| compound | system | functional | remark | polymorph energy of the bulk from which the slab was cut, measured from the monoclinic (P21/c) bulk [meV per cation] |
|---|---|---|---|---|
| a free-standing (100) film of 6 cation layers cut from cubic (Fm-3m) ZrO2 | with 1 H2O taken up on each face per 26 Å² cell | r²SCAN on r²SCAN+rVV10 geometries | not checked against measurements | 167.6 |